{"compound": "orthorhombic NbCoGe", "space_group": "Pnma, no. 62", "system": "(001)-oriented surface, 3.5 Å thick layer", "method": "DFT (PBEsol)", "electronic density of states near the Fermi level (within about 0.2 eV) [states/eV per atom]": 1.324}
{"compound": "Ti2Sn2SSe7", "space_group": "Cm", "system": "sheet, 2 layers", "method": "r2SCAN-L", "electronic density of states near the Fermi level (within about 0.2 eV) [states/eV per atom]": 0.206}
{"compound": "tetragonal SrMgLaIn", "space_group": "P4mm, no. 99", "method": "r2SCAN+SOC", "electronic density of states near the Fermi level (within about 0.2 eV) [states/eV per atom]": 0.702, "average Fermi velocity [10⁵ m/s]": 3.252}
{"compound": "tetragonal CaLa2Pt2", "space_group": "P4/mbm, no. 127", "system": "(100)-oriented surface, 11.9 Å thick layer", "method": "MS-B86bl", "electronic density of states near the Fermi level (within about 0.2 eV) [states/eV per atom]": 0.876}
{"compound": "CaPt6B2", "space_group": "P6/mmm", "method": "HSE06 hybrid DFT", "electronic density of states near the Fermi level (within about 0.2 eV) [states/eV per atom]": 0.242}
{"compound": "Ti4VGa5", "space_group": "P4/mmm", "system": "(110) surface, 7.7 Å film", "method": "DFT-LDA", "electronic density of states near the Fermi level (within about 0.2 eV) [states/eV per atom]": 0.965}
{"compound": "orthorhombic YScSb2", "space_group": "Pmmn, no. 59", "method": "MGGAC", "electronic density of states near the Fermi level (within about 0.2 eV) [states/eV per atom]": 0.095}
{"compound": "orthorhombic AgCu2AuSn2", "space_group": "Cmcm, no. 63", "system": "(010)-oriented surface, 6.3 Å thick layer", "method": "r2SCAN+SOC", "electronic density of states near the Fermi level (within about 0.2 eV) [states/eV per atom]": 0.294}
{"compound": "tetragonal MnCo2Al3", "space_group": "P4/mmm, no. 123", "method": "DFT-LDA", "electronic density of states near the Fermi level (within about 0.2 eV) [states/eV per atom]": 0.530, "spin polarization around the Fermi energy [%]": -21.27, "largest atomic spin magnetic moment [Bohr magnetons]": 1.948}
{"compound": "hexagonal Ti2Ge", "space_group": "P-62m, no. 189", "method": "DFT-LDA", "electronic density of states near the Fermi level (within about 0.2 eV) [states/eV per atom]": 0.626}
{"compound": "rhombohedral AuAg4", "space_group": "R-3m, no. 166", "system": "(10-11)-oriented surface, 7.4 Å thick layer", "method": "r2SCAN meta-GGA", "electronic density of states near the Fermi level (within about 0.2 eV) [states/eV per atom]": 0.259}
{"compound": "Hf6GaSb2", "space_group": "P-62m", "method": "r2SCAN meta-GGA", "electronic density of states near the Fermi level (within about 0.2 eV) [states/eV per atom]": 0.307}